DFT results

We ran rev-vdW-DF2 on the elementary step PF₂O* + * → PF₂* + O* on Mo(110) and found that its O-P distance in the transition state (breaking bond) is 2.13 Å, its magnitude of the transition state's imaginary frequency (rigid slab) is 231 cm-1, its net Bader charge on the adsorbate in the transition state is -1.24 e and its zero-point correction to the forward barrier is -0.05 eV.